First-principles data

With DFT-HSE06, we obtain for interstitial Ti in diamond cubic Si (Fd-3m) (in its lowest form at each charge) (remark: a charge isn't stable at this strain) a (+2/+1) transition level above the valence band maximum under +2% biaxial (001) in-plane strain, for the lowest-energy orientation of -0.003 eV.